Simulation summary

We ran DFT (PBEsol) on tetragonal NiRuW2 (space group I4/mmm) and found that its B0 is 310 GPa.
When tetragonal RuWVTa (space group P4mm) is calculated with MACE-MPA-0 (machine-learned potential), the B0 is 264 GPa.